Computed values

compound  symmetry  system  functional  remark  intragranular κ_lat along the a axis (grain size 100 nm) [W m⁻¹ K⁻¹]  lattice contribution to the thermal conductivity along b within one grain of size 100 nm [W m⁻¹ K⁻¹]  lattice thermal conductivity along the c axis within a single 100 nm grain [W m⁻¹ K⁻¹]
orthorhombic strontium aluminum hydride SrAlH5  Pbcm, No. 57  at 600 kelvin  DFT-r2SCAN  -  1.6  2.0  2.7
tetragonal titanium silicide Ti3Si  P42/n, No. 86  at 300 kelvin  DFT-r2SCAN  metallic, and in good metals electrons carry most of the heat; the lattice part leaves out scattering by electrons, so may be too high  4.2  4.2  6.4
monoclinic calcium gallium niobium oxide Ca2GaNbO6  P21/c, No. 14  at 600 kelvin  DFT-r2SCAN  -  2.9  2.7  2.9
monoclinic KBiW2O8 (potassium bismuth tungstate)  C2/c, No. 15  at 300 kelvin  DFT-r2SCAN  -  1.4  0.98  1.8
hexagonal lanthanum bromide  P63/m, No. 176  at 300 kelvin  r2SCAN+rVV10  -  1.1  1.1  2.2
tetragonal beryllium cadmium tin arsenide BeCdSn2As4  I-42m, No. 121  at 600 kelvin  r2SCAN+rVV10  -  3.5  3.5  2.2
trigonal indium gallium tungsten oxide InGaWO6  P-31c, No. 163  at 600 kelvin  DFT-r2SCAN  -  2.8  2.8  2.3
La3YS6  R-3  at 300 K  r2SCAN+rVV10  -  2.2  2.2  1.9
rhombohedral CoGa(BO3)2  R-3, No. 148  at 600 kelvin  r2SCAN+U  -  9.4  9.4  7.7
Zn2OSe  I-42d  at 300 K  DFT-r2SCAN  -  5.7  5.7  5.9
triclinic SrMgV(PO4)2  P-1, No. 2  at 300 kelvin  r2SCAN+U  -  2.5  1.8  1.9
orthorhombic cesium gadolinium zinc selenide CsGdZnSe3  Cmcm, No. 63  at 600 kelvin  r2SCAN+rVV10  -  1.0  0.30  0.61
Nd2TeS2  P-3m1  at 600 K  r2SCAN+rVV10  -  1.4  1.4  1.7
monoclinic lanthanum copper oxide La4CuO7  C2/m, No. 12  at 300 kelvin  DFT-r2SCAN  -  3.0  3.4  2.6
tetragonal intermetallic Zr2Pt2AlBi  I-42d, No. 122  at 300 kelvin  DFT-r2SCAN  -  4.7  4.7  4.0
orthorhombic calcium vanadium nitride Ca5VN5  Pbcm, No. 57  at 300 kelvin  DFT-r2SCAN  -  3.1  2.8  3.7
trigonal CsFe3(SeO3)2F6  P-3m1, No. 164  at 300 kelvin  r2SCAN+U  -  2.7  2.7  0.41
CaTi2SnO6  Amm2  at 600 K  DFT-r2SCAN  -  3.4  2.8  1.8
monoclinic CaAsP  Pm, No. 6  at 300 kelvin  DFT-r2SCAN  -  1.8  5.5  1.5
rhombohedral bismuth magnesium tin oxide Bi2MgSnO6  R3, No. 146  at 300 kelvin  DFT-r2SCAN  -  2.4  2.4  2.3
3R-tungsten diselenide  R3m, No. 160  at 600 kelvin  r2SCAN+rVV10  -  15  15  0.52
tetragonal HfZr2Ni4Bi2Sb2  I-42m, No. 121  at 300 kelvin  DFT-r2SCAN  -  3.5  3.5  2.8
orthorhombic barium lanthanum copper selenide BaLaCuSe3  Pnma, No. 62  at 300 kelvin  r2SCAN+rVV10  -  0.99  1.8  0.77
orthorhombic SrCo3(PO4)3  Imma, No. 74  at 300 kelvin  r2SCAN+U  -  2.8  2.4  3.5
monoclinic BaMn2FeSi2O9  C2, No. 5  at 300 kelvin  r2SCAN+U  -  0.81  1.5  1.8
LaInTeO6  P-31c  at 600 K  DFT-r2SCAN  -  2.6  2.6  2.1
orthorhombic lanthanum iron oxide La3FeO6  Cmc21, No. 36  at 300 kelvin  r2SCAN+U  -  2.0  1.8  2.6
CuFe2Rh3S8  R3m  at 600 K  DFT-r2SCAN  -  3.0  3.0  2.0
AlCrW2O8  P2/c  at 300 K  r2SCAN+U  -  6.9  5.5  5.8
CrVS4  P-6m2  at 600 K  r2SCAN+rVV10  -  21  21  0.85
monoclinic Lu2Hf2O7 (lutetium hafnate)  C2/m, No. 12  at 300 kelvin  DFT-r2SCAN  -  3.3  3.0  2.9
InF2  C2/c  at 300 K  DFT-r2SCAN  -  0.84  0.89  1.1